Computed values

Crystal, Case, Functional, Remark, Result
a-SiO2 with a surface OH coverage of 4.1 per nm², "(cyclopentadienyl)tris(dimethylamido)hafnium adsorbed, 1.45 nm² cell, gas at 10 Pa", transition-state theory on optB88-vdW//r2SCAN+rVV10, not checked against measurements; one patch of a glass that a learned potential made; the slab has a lower form, "common logarithm of the fraction of sites occupied by the intact molecule at equilibrium at 250 °C, disregarding reactions -2.9"
pristine Cu(111), "tetrakis(dimethylamido)hafnium adsorbed on a full inhibitor layer of diethyl sulfide (bound by Et2S → C4H9S* + ½ H2; 2.7 per nm²), less one molecule per cell,, 1.48 nm² cell, gas at 10 Pa", transition-state theory on optB88-vdW//r2SCAN+rVV10, not checked against measurements; with estimated vibrations, "common logarithm of the fraction of sites occupied by the intact molecule at equilibrium at 250 °C, disregarding reactions -4.6"
a-Al2O3 with a surface OH coverage of 7.2 per nm², "isopropoxodimethylaluminium adsorbed on a full inhibitor layer of bis(dimethylamino)dimethylsilane (bound by SiMe2(NMe2)2 + H* → SiC4H12N* + C2H7N; 1.8 per nm²), 1.11 nm² cell, gas at 10 Pa", transition-state theory on optB88-vdW//r2SCAN+rVV10, not checked against measurements; one patch of a glass that a learned potential made; the slab has a lower form; with estimated vibrations, "common logarithm of the fraction of sites occupied by the intact molecule at equilibrium at 250 °C, disregarding reactions 0.0"
Cu2O(100) with 5.6 bridging OH per nm² (a model of copper's native oxide), "tricarbonyl(trimethylenemethane)ruthenium adsorbed on a full inhibitor layer of aniline (bound by aniline + OH* → C6H6N* + H2O; 4.2 per nm²), 1.43 nm² cell, gas at 10 Pa", transition-state theory on r2SCAN+rVV10, not checked against measurements; with estimated vibrations, "common logarithm of the fraction of sites occupied by the intact molecule at equilibrium at 250 °C, disregarding reactions -9.4"
a-Si3N4 surface bearing 4.3 NH2 groups and 4.3 NH groups per nm², "(benzene)(1,3-cyclohexadiene)ruthenium adsorbed on a full inhibitor layer of acetylacetone (enol) (bound by Hacac + NH2* → C5H7O2* + NH3; 3.4 per nm²), 1.16 nm² cell, gas at 10 Pa", transition-state theory on r2SCAN+rVV10, not checked against measurements; one patch of a glass that a learned potential made; the slab has a lower form; with estimated vibrations, "common logarithm of the fraction of sites occupied by the intact molecule at equilibrium at 250 °C, disregarding reactions -8.9"
clean C54-TiSi2(001), "MoO2Cl2 adsorbed on a full inhibitor layer of pyridine (bound by pyridine → C5H4N* + H*; 3.8 per nm²), less one molecule per cell,, 1.57 nm² cell, gas at 10 Pa", transition-state theory on optB88-vdW//r2SCAN+rVV10, not checked against measurements; the slab has a lower form; with estimated vibrations, "common logarithm of the fraction of sites occupied by the intact molecule at equilibrium at 400 °C, disregarding reactions -1.5"
bare TiN(100) surface, "bis(ethylcyclopentadienyl)ruthenium adsorbed on a full inhibitor layer of hexanethiol (bound by HexSH → C6H13S* + ½ H2; 5.6 per nm²), 1.78 nm² cell, gas at 10 Pa", transition-state theory on optB88-vdW//r2SCAN+rVV10, not checked against measurements; its electronic state is in doubt; with estimated vibrations, "common logarithm of the fraction of sites occupied by the intact molecule at equilibrium at 250 °C, disregarding reactions -8.8"
bare Si(100) in the p(2×2) buckled-dimer reconstruction, "SiHCl3 adsorbed, 1.18 nm² cell, gas at 10 Pa", transition-state theory on rev-vdW-DF2//r2SCAN+rVV10, this method missed its lab check on desorption, "common logarithm of the fraction of sites occupied by the intact molecule at equilibrium at 250 °C, disregarding reactions -8.4"
a-HfO2 with a surface OH coverage of 6.7 per nm², "tetrakis(dimethylamido)hafnium adsorbed on a full inhibitor layer of aniline (bound by aniline + OH* → C6H6N* + H2O; 4.2 per nm²), 1.19 nm² cell, gas at 10 Pa", transition-state theory on optB88-vdW//r2SCAN+rVV10, not checked against measurements; one patch of a glass that a learned potential made; with estimated vibrations, "common logarithm of the fraction of sites occupied by the intact molecule at equilibrium at 250 °C, disregarding reactions -6.7"
pristine Ru(0001), "(cyclopentadienyl)tris(dimethylamido)hafnium adsorbed on a full inhibitor layer of 3-hexyne (bound by hexyne → C6H9* + ½ H2; 3.2 per nm²), less one molecule per cell,, 1.57 nm² cell, gas at 10 Pa", transition-state theory on optB88-vdW//r2SCAN+rVV10, not checked against measurements; with estimated vibrations, "common logarithm of the fraction of sites occupied by the intact molecule at equilibrium at 250 °C, disregarding reactions -7.2"
a-TiO2 with a surface OH coverage of 4.1 per nm², "H2 adsorbed on a full inhibitor layer of 3-hexyne (bound by hexyne + H* → C6H11*; 2.7 per nm²), 1.46 nm² cell, gas at 10 Pa", transition-state theory on HSE06-D3(BJ)//r2SCAN+rVV10, r2SCAN+rVV10 missed its lab check on layers' densities and losses; one patch of a glass that a learned potential made, "common logarithm of the fraction of sites occupied by the intact molecule at equilibrium at 250 °C, disregarding reactions -7.6"
pristine W(110), "dicarbonyl(methylcyclopentadienyl)(nitrosyl)molybdenum adsorbed on a full inhibitor layer of (dimethylamino)trimethylsilane (bound by SiMe3(NMe2) → SiC5H14N* + ½ H2; 2.0 per nm²), less one molecule per cell,, 1.48 nm² cell, gas at 10 Pa", transition-state theory on rev-vdW-DF2//r2SCAN+rVV10, not checked against measurements; with estimated vibrations, "common logarithm of the fraction of sites occupied by the intact molecule at equilibrium at 250 °C, disregarding reactions 0.0"